Simulation summary

YThO3I (space group P4/nmm) was studied in r2SCAN+rVV10, where its STH binding energy equals 0.39 eV and its energy of the self-trapped hole level above the valence band maximum equals 0.99 eV.

Within r²SCAN, zircon-type ScVO4 (space group I41/amd, #141) is found to have a STH binding energy of 0.23 eV and an energy of the self-trapped hole level above the valence band maximum of 0.85 eV.

Within r²SCAN, RbOH (space group Cmc21, #36) is found to have a STH binding energy of 1.12 eV and an energy of the self-trapped hole level above the valence band maximum of 3.17 eV.

CsPmTe2 (space group R-3m, #166) was studied in r2SCAN+rVV10 (remark: no self-trapped carrier was found), where its STH binding energy equals 0.00 eV.

Within r2SCAN+rVV10, B2O3 (space group P63/m) is found to have a STH binding energy of 0.85 eV and an energy of the self-trapped hole level above the valence band maximum of 2.27 eV.

ZnWO4 (space group P2/c, #13) was studied in r2SCAN+rVV10, where its STH binding energy equals 0.35 eV and its energy of the self-trapped hole level above the valence band maximum equals 1.42 eV.

CaO (space group I4/m) was studied in r²SCAN, where its STH binding energy equals 0.53 eV and its energy of the self-trapped hole level above the valence band maximum equals 1.50 eV.

SiHSeF (space group Pm, #6) was studied in r2SCAN+rVV10, where its STH binding energy equals 0.26 eV and its energy of the self-trapped hole level above the valence band maximum equals 0.83 eV.